First-principles data

We ran HISS on a V_O–N pair near the HfO2/GaN(0001) heterointerface (Ga-face (0001) GaN/a-HfO2 interface 1, 0.8 Å into the HfO2) (remark: one site in one model; not checked against measurements) and found that its binding energy (positive if bound) relative to a free N atom (charge -1 before and after) is 8.59 eV.
When oxygen vacancy with incorporated nitrogen near the interface between amorphous ZrO2 and the amorphous Al2O3 beneath it (distance from interface 1 into the amorphous Al2O3: 0.1 Å) is calculated with r²SCAN (remark: one site in one model; includes a wider rearrangement of the stack; a lower structure may be missing; the passivant doesn't stay bonded at the defect; an unsure charge correction; its depth differs with its charge; not checked against measurements), the binding energy (positive if bound) relative to a free N atom (Fermi level at the VBM of amorphous ZrO2) is 2.77 eV.
When an O vacancy with added N near the interface of amorphous Al2O3 on ZnO(11-20) (d_int = 0.5 Å (in ZnO, from interface #1)) is calculated with HSE (remark: one site in one model; the defect moves or rebonds away from this site; an unsure charge correction; its depth differs with its charge; not checked against measurements), the binding energy (positive if bound) relative to a free N atom (Fermi level at the VBM of ZnO) is 5.30 eV.
When an O vacancy with added N near the interface of amorphous HfO2 on amorphous SiO2 (model 2) (0.3 Å into the amorphous HfO2 from interface 1) is calculated with r²SCAN (remark: one site in one model; a lower structure may be missing; not checked against measurements), the binding energy (positive if bound) relative to a free N atom (charge +2 before and after) is 1.94 eV and the binding energy (positive if bound) relative to a free N atom (Fermi level at mid-gap of amorphous HfO2) is 5.15 eV.
When an O vacancy plus N close to the interface between amorphous Al2O3 and β-phase Ga2O3(-201) (distance from interface 1 into the amorphous Al2O3: 1.1 Å) is calculated with HISS (remark: one site in one model; a lower structure may be missing; not checked against measurements), the binding energy (positive if bound) relative to a free N atom (charge +2 before and after) is 3.35 eV, the binding energy (positive if bound) relative to a free N atom (Fermi level at the VBM of β-Ga2O3) is 4.47 eV and the binding energy (positive if bound) relative to a free N atom (Fermi level at mid-gap of β-Ga2O3) is 3.41 eV.
We ran r²SCAN on oxygen vacancy with incorporated nitrogen near the interface between amorphous SiO2 and the amorphous InGaZnO4 beneath it (distance from interface 1 into the amorphous InGaZnO4: 1.3 Å) (remark: one site in one model; a lower structure may be missing; the passivant doesn't stay bonded at the defect; includes a wider rearrangement of the stack; an unsure charge correction; not checked against measurements) and found that its binding energy (positive if bound) relative to a free N atom (Fermi level at the VBM of amorphous InGaZnO4) is 4.97 eV and its binding energy (positive if bound) relative to a free N atom (Fermi level at mid-gap of amorphous InGaZnO4) is 2.70 eV.